DFT results

formula; symmetry; case; theory; remark; result
Al4Te2SeS; P3m1; -; PET-OMat-S+D3(BJ) (machine-learned potential); -; "shear modulus (Hill average) 17.15 GPa; Young's modulus (Hill average) 42.84 GPa; elastic constant C11 81.94 GPa; elastic constant C12 19.85 GPa; elastic constant C13 9.05 GPa; elastic constant C33 37.65 GPa"
alpha-aluminium fluoride; -; -; PBE; without LO-TO splitting; top optical phonon 686 cm⁻¹
Cd5SSe4; R3m, No. 160; -; PBEsol; -; mean electron mass 0.06 electron masses
K2AlBZrO6; R3m; -; MACE-MPA-0 (machine-learned potential); -; energy of formation -2.7 eV per atom
NbMoS4; P-6m2; -; LDA; -; density of states within about 0.2 eV of the Fermi level 0.424 states/eV per atom
B2 WMo; -; -; PBEsol; -; density of states within about 0.2 eV of the Fermi level 0.535 states/eV per atom
Pd2ScHg; Fm-3m, No. 225; -; LDA; -; energy of formation -0.7 eV per atom
C5Si7; P3m1, No. 156; shear strain of +1.8% between the [1-100] and [0001] directions; PBE; -; computed band gap 0.0 eV
Ca2TiTaO6; P4/mmm, No. 123; at the lattice parameters of Sr2TiTaO6; PBEsol; -; "mean distance to the nearest neighbour 2.108 Å; mean distance from the Ca site to its 12 nearest neighbours 2.811 Å"
Sn5Ge3O8; Cm, No. 8; at 1.5 gigapascals; rev-vdW-DF2; -; "lattice constant a 4.877 Å; lattice constant b 4.651 Å; lattice constant c 22.60 Å; density 6.086 g/cm³; mean distance to the nearest neighbour 2.030 Å; shortest distance from O to its first shell of neighbours 1.923 Å"
KScSn2O6; P4/mmm, No. 123; -; r²SCAN; -; computed band gap 1.9 eV
bcc elemental silver; -; -; PBEsol; doubtful; energy relative to the fcc structure 31.07 meV/atom
Re2S3Se; Pm, No. 6; at the lattice parameters of W2S3Se; r2SCAN+rVV10; -; computed band gap 0.0 eV
HgSnCO; R3m, No. 160; shear strain of +5.4% between the [1-100] and [0001] directions; WC; -; lowest optical phonon at the zone centre (negative if imaginary) 32.97 cm⁻¹
Au5CuSn2; Pmm2, No. 25; -; rev-vdW-DF2; -; computed band gap 0.0 eV
NbMoTiVSi4; Pmm2, No. 25; biaxially strained by +2.4% in the (010) plane; PET-MAD-S 1.6 (machine-learned potential); -; volume 15 Å³ per atom
K3CoNi2F9; C2/m, No. 12; -; r²SCAN; -; largest spin moment on one atom 2.740 μB
WSSe; P-3m1, No. 164; ordered, space group P-3m1, 0% unlike pairs; PET-OMat-S+D3(BJ) (machine-learned potential); -; volume 19 Å³ per atom
CdZnSSe; P3m1, No. 156; biaxially strained by -1% in the (0001) plane; PBE; doubtful; static permittivity 10
Hg2GaAlO4; P-3m1; -; PBE; -; energy of formation -1.5 eV per atom
Ge5Sn3; P3m1; -3.6% uniaxial strain along [0001]; BLYP+SOC; -; volume 30 Å³ per atom
CsPbIClBr; Pmmm; +3% shear strain between [010] and [100]; PBEsol; -; "hole mass (harmonic mean over directions) 0.140 m_e; energy relative to the unstrained cell 0.723 meV/atom; shear stress 0.185 GPa"
HfTa3O8; R-3; at 1.5 GPa; r²SCAN; -; computed band gap 0.0 eV
boron nitride; -; two-dimensional structure, in-plane εxx = εyy = +0.75%; HSE06@PBE; -; computed band gap 5.7 eV